{"compound": "rhombohedral Hf5CN4", "space_group": "R-3m", "method": "DFT (r2SCAN)", "bulk modulus [GPa]": 273}
{"compound": "orthorhombic GaMgLuS4", "space_group": "Imma", "method": "DFT (r2SCAN)", "formation energy [eV per atom]": -1.50}
{"compound": "hexagonal SnZr2N(10-10)", "space_group": "P6_3/mmc", "method": "DFT (r2SCAN)", "remark": "on (10−10), O next to Zr, H to N and Zr", "barrier to splitting adsorbed H2O in r2SCAN [eV]": 0.55, "transition-state energy for splitting H2O in r2SCAN [eV]": -0.241}
{"compound": "rhombohedral Si2BAs(11-26)", "space_group": "R3m", "method": "r²SCAN+rVV10", "surface energy [J/m²]": 1.38}
{"compound": "tetragonal CuCeCsTe4", "space_group": "P4/nmm", "method": "r²SCAN+rVV10", "volume [Å³ per atom]": 32.1}
{"compound": "orthorhombic GaAs3O6", "space_group": "Cmc2_1", "method": "r²SCAN+U", "density [g/cm³]": 4.18, "energy above competing phases [meV/atom]": 197}
{"compound": "tetragonal Ti8N5", "space_group": "P-4m2", "method": "DFT (r2SCAN)", "density [g/cm³]": 5.01, "energy above competing phases [meV/atom]": 44, "cohesive energy [eV/atom]": 6.30, "states at Fermi level [per eV per atom]": 0.49}
{"compound": "monoclinic Ga2Si2O7", "space_group": "P2_1/c", "method": "hybrid DFT (HSE06)", "complexity factor of the electrons in HSE06": 1, "electron mass in HSE06, in the lightest direction [mₑ]": 0.39, "electron mass in HSE06, in the heaviest direction [mₑ]": 0.44, "least vertical distance from the electrons' band to the next, near its edge, in HSE06 [eV]": 1.9, "assured complexity factor of the electrons in HSE06": 1, "assured density-of-states mass of the electrons in HSE06 [mₑ]": 0.40}